First-principles data

compound; space group; theory; result
tetragonal Au6CuCr; P4/mmm; DFT (r2SCAN); "ε2 at 0.5 eV excluding the intraband (Drude) term 155; ε2 at 0.75 eV excluding the intraband (Drude) term 68; ε2 at 1 eV excluding the intraband (Drude) term 38; ε2 at 1.25 eV excluding the intraband (Drude) term 24; ε2 at 1.5 eV excluding the intraband (Drude) term 17; ε2 at 2 eV excluding the intraband (Drude) term 9.6"
cubic ZnCo2Ta; Fm-3m; DFT (r2SCAN); "ε2 at 0.5 eV excluding the intraband (Drude) term 18; ε2 at 0.75 eV excluding the intraband (Drude) term 16; ε2 at 1 eV excluding the intraband (Drude) term 15; ε2 at 1.25 eV excluding the intraband (Drude) term 18; ε2 at 1.5 eV excluding the intraband (Drude) term 19; ε2 at 2 eV excluding the intraband (Drude) term 22"
monoclinic Ni7Sc3Si4; C2/m; DFT (r2SCAN); "ε2 at 0.5 eV excluding the intraband (Drude) term 86; ε2 at 0.75 eV excluding the intraband (Drude) term 52; ε2 at 1 eV excluding the intraband (Drude) term 32; ε2 at 1.25 eV excluding the intraband (Drude) term 26; ε2 at 1.5 eV excluding the intraband (Drude) term 24; ε2 at 2 eV excluding the intraband (Drude) term 21"
trigonal Sn2Pt2CaBa; P-3m1; DFT (r2SCAN); "ε2 at 3 eV excluding the intraband (Drude) term 6.6; ε2 at 5 eV excluding the intraband (Drude) term 6.6"
tetragonal Zn2Rh2LaB; P4/mmm; DFT (r2SCAN); "ε2 at 3 eV excluding the intraband (Drude) term 12; ε2 at 5 eV excluding the intraband (Drude) term 7.5"
orthorhombic HfLa3As4; Cmmm; r²SCAN+rVV10; "ε2 at 0.5 eV excluding the intraband (Drude) term 3.2; ε2 at 0.75 eV excluding the intraband (Drude) term 0.83; ε2 at 1 eV excluding the intraband (Drude) term 0.63; ε2 at 1.25 eV excluding the intraband (Drude) term 3.5; ε2 at 1.5 eV excluding the intraband (Drude) term 7.0; ε2 at 2 eV excluding the intraband (Drude) term 9.4"
hexagonal Cu3Mg3Y; P63/m; DFT (r2SCAN); "ε2 at 0.5 eV excluding the intraband (Drude) term 103; ε2 at 0.75 eV excluding the intraband (Drude) term 75; ε2 at 1 eV excluding the intraband (Drude) term 54; ε2 at 1.25 eV excluding the intraband (Drude) term 40; ε2 at 1.5 eV excluding the intraband (Drude) term 25; ε2 at 2 eV excluding the intraband (Drude) term 15"
tetragonal RuMg2Sc3; P4/mmm; DFT (r2SCAN); "ε2 at 0.5 eV excluding the intraband (Drude) term 65; ε2 at 0.75 eV excluding the intraband (Drude) term 56; ε2 at 1 eV excluding the intraband (Drude) term 28; ε2 at 1.25 eV excluding the intraband (Drude) term 21; ε2 at 1.5 eV excluding the intraband (Drude) term 23; ε2 at 2 eV excluding the intraband (Drude) term 16"